Simulation summary

LiCuPa2Se6 in P1 by r2SCAN+rVV10 -> average Bader volume of Li 3.9 Å3, average Bader volume of Cu 15.4 Å3, average Bader volume of Pa 20.0 Å3, average Bader volume of Se 33.5 Å3
CaMg4In5 in P4/mmm by r2SCAN -> average Bader volume of Ca 15.7 Å3, average Bader volume of Mg 8.1 Å3, average Bader volume of In 38.3 Å3